* Cd2ZnS2Se [Imm2]: DFT (r2SCAN) E_form -0.82 eV per atom
* tetragonal HgKPS4 [#82]: DFT (r2SCAN) E_form -0.57 eV per atom
* Rh3ReAs4 [Pm]: DFT (LDA) (remark: doubtful: it includes the strain energy of another functional's geometry) E_form -0.35 eV per atom
* triclinic AuPd3Lu [#2]: hybrid DFT (HSE06) (remark: doubtful: it includes the strain energy of another functional's geometry) E_form -0.78 eV per atom
* orthorhombic Cu2Se3 [#63]: hybrid DFT (HSE06) (remark: doubtful: it includes the strain energy of another functional's geometry) E_form 0.00 eV per atom
* hexagonal Co3Nb2Ge [#194]: BEEF-vdW (remark: doubtful: it includes the strain energy of another functional's geometry) E_form -0.27 eV per atom
* TmMn2Ge2 [I4/mmm]: DFT-PBEsol E_form -0.45 eV per atom
* monoclinic Cs4Se2TeS3 [#9], 62% unlike-species pairs, P1 ordering: PET-MAD-S 1.6 (machine-learned potential) (remark: doubtful: a label or description may not fit the structure that was computed) E_form -0.98 eV per atom
* orthorhombic PbMgNaCs [#40]: SCAN+rVV10 (remark: doubtful: it includes the strain energy of another functional's geometry) E_form -0.16 eV per atom
* hexagonal Ga2InLa6 [#189]: vdW-DF3-opt1 (remark: doubtful: it includes the strain energy of another functional's geometry) E_form -0.40 eV per atom
* tetragonal CaPb2NAs [#123]: DFT-PBEsol E_form -0.09 eV per atom
* tetragonal Fe3MnS4 [#111]: DFT-PBEsol E_form -0.53 eV per atom
* rhombohedral Au2AsSe [#166]: DFT (r2SCAN) E_form 0.08 eV per atom
* Ta2P [I4/mcm]: SCAN (remark: doubtful: it includes the strain energy of another functional's geometry) E_form -0.63 eV per atom
* monoclinic Ti2FeTe4 [#12]: optB88-vdW (remark: doubtful: it includes the strain energy of another functional's geometry) E_form -0.50 eV per atom
* orthorhombic Sn2InNi4Sb [#25]: DFT-PBEsol E_form -0.19 eV per atom
* trigonal Ti3NO2 [#164]: OFR2 E_form -2.33 eV per atom
* cubic BiPbAg4 [#216]: DFT (LDA) E_form 0.05 eV per atom
* orthorhombic GaPdSc [#62]: SevenNet-l3i5 (machine-learned potential) E_form -0.85 eV per atom
* orthorhombic RhLaCd2 [#63]: OFR2 (remark: doubtful: it includes the strain energy of another functional's geometry) E_form -0.53 eV per atom
* monoclinic Nb2TiSi3Ge3 [#5]: rev-vdW-DF2 (remark: doubtful: it includes the strain energy of another functional's geometry) E_form -0.46 eV per atom
* tetragonal PbWO4 (PWO) [#141]: LAK E_form -2.20 eV per atom [measured: PbWO4 (tetragonal, I41/a): formation enthalpy -1121.3 kJ/mol, or -1.9369 eV/atom (298 K)]
* tetragonal In2Co2Rh4BC [#139]: DFT (r2SCAN) E_form -0.21 eV per atom
* orthorhombic B5PBi2Sb2 [#44]: mBEEF E_form 0.47 eV per atom